Calculated properties

Task: estimate the r2SCAN-D4//ωB97X-D3(BJ) result for the gas-phase ion-pair formation e⁻ + Fe(NO) → Fe⁺ + NO⁻ + e⁻ (remark: not checked against measurements; a ground state's spin is unsure).
Answer: 0 K thermochemical limit for the reaction 9.37 eV

Q: What does r2SCAN-D4//ωB97X-D3(BJ) give for the gas-phase dissociative electron attachment e⁻ + HfCpMe → HfMe + Cp⁻ (remark: not checked against measurements)?
A: The 0 K thermochemical limit for the reaction is 2.67 eV.

Q: What does r2SCAN-D4//ωB97X-D3(BJ) give for the process e⁻ + WF5(NCO) → WF5⁻ + NCO (DEA, gas phase) (remark: not checked against measurements)?
A: The 0 K thermochemical limit for the reaction is 1.93 eV.

Q: What does PBE0-D3(BJ)//ωB97X-D3(BJ) give for the gas-phase dissociative ionization e⁻ + SnMe3(iPr) → SnMe3 + iPr⁺ + 2 e⁻ (remark: not checked against measurements)?
A: The 0 K thermochemical limit for the reaction is 9.88 eV.